Al1 Mg1 N1 O1 (Pca2_1) by Boltzmann equation in r2SCAN → wave-like tunneling fraction of the lattice thermal conductivity at 300 K from the Boltzmann transport equation with r2SCAN 0.63 %, κL anisotropy (max/min) at 300 K from the r²SCAN phonon BTE 1.33, lowest principal lattice thermal conductivity at 300 K from the phonon Boltzmann equation with r2SCAN force constants 57.76 W m-1 K-1, average frequency-normalised phonon broadening at 300 K at the r2SCAN level 0.3 %, orientation-averaged phonon thermal conductivity at 300 K from r²SCAN Boltzmann transport calculations 69.05 W m-1 K-1
ordered CuInTe0.5S1.5 (C2) by Boltzmann equation in r2SCAN → wave-like tunneling fraction of the lattice thermal conductivity at 300 K from the Boltzmann transport equation with r2SCAN 1.51 %, κL anisotropy (max/min) at 300 K from the r²SCAN phonon BTE 1.11, lowest principal lattice thermal conductivity at 300 K from the phonon Boltzmann equation with r2SCAN force constants 5.93 W m-1 K-1, average frequency-normalised phonon linewidth at 300 K (Boltzmann transport, r2SCAN) 2.49 %, orientation-averaged phonon thermal conductivity at 300 K from r²SCAN Boltzmann transport calculations 6.26 W m-1 K-1
La3GdO (Pm-3m) by Boltzmann equation in r2SCAN → wave-like tunneling fraction of the lattice thermal conductivity at 300 K from the Boltzmann transport equation with r2SCAN 2.00 %, average frequency-normalised phonon linewidth at 300 K (Boltzmann transport, r2SCAN) 1.20 %
Ba2HfO4 (barium hafnium oxide) (I4/mmm) by Boltzmann equation in r2SCAN → wave-like tunneling fraction of the lattice thermal conductivity at 300 K from the Boltzmann transport equation with r2SCAN 6.24 %, κL anisotropy (max/min) at 300 K from the r²SCAN phonon BTE 1.45, lowest principal lattice thermal conductivity at 300 K from the phonon Boltzmann equation with r2SCAN force constants 3.54 W m-1 K-1, average frequency-normalised phonon linewidth at 300 K (Boltzmann transport, r2SCAN) 3.19 %, mean phonon thermal conductivity at 300 K calculated with the r2SCAN functional 4.6 W m-1 K-1
Sr2MgWO6 (I4/m) by Boltzmann equation in r2SCAN → wave-like tunneling fraction of the lattice thermal conductivity at 300 K from the Boltzmann transport equation with r2SCAN 15.61 %, κL anisotropy (max/min) at 300 K from the r²SCAN phonon BTE 1.22, lowest principal lattice thermal conductivity at 300 K from the phonon Boltzmann equation with r2SCAN force constants 2.54 W m-1 K-1, average frequency-normalised phonon broadening at 300 K at the r2SCAN level 3.6 %, orientation-averaged phonon thermal conductivity at 300 K from r²SCAN Boltzmann transport calculations 2.73 W m-1 K-1
Ca5Ga2Sb6 (calcium gallium antimonide) (Pbam) by Boltzmann equation in r2SCAN+rVV10 → wave-like tunneling fraction of the lattice thermal conductivity at 300 K from the Boltzmann transport equation with r2SCAN 11.39 %, κL anisotropy (max/min) at 300 K from the r²SCAN phonon BTE 2.00, lowest principal lattice thermal conductivity at 300 K from the phonon Boltzmann equation with r2SCAN force constants 1.26 W m-1 K-1, average frequency-normalised phonon linewidth at 300 K (Boltzmann transport, r2SCAN) 1.99 %, mean phonon thermal conductivity κph at 300 K calculated using r2SCAN with van der Waals corrections 1.69 W m-1 K-1
AgGaTeSe (Cc) by Boltzmann equation in r2SCAN+rVV10 → wave-like tunneling fraction of the lattice thermal conductivity at 300 K from the Boltzmann transport equation with r2SCAN 10.65 %, κL anisotropy (max/min) at 300 K from the r²SCAN phonon BTE 1.08, lowest principal lattice thermal conductivity at 300 K from the phonon Boltzmann equation with r2SCAN force constants 0.92 W m-1 K-1, average frequency-normalised phonon linewidth at 300 K (Boltzmann transport, r2SCAN) 4.26 %, orientation-averaged phonon thermal conductivity at 300 K from r²SCAN Boltzmann transport calculations 0.95 W m-1 K-1
Cs2NiCl5 (cesium nickel chloride) (P4/mmm) by Boltzmann equation in r2SCAN → wave-like tunneling fraction of the lattice thermal conductivity at 300 K from the Boltzmann transport equation with r2SCAN 11.19 %, average frequency-normalised phonon linewidth at 300 K (Boltzmann transport, r2SCAN) 5.95 %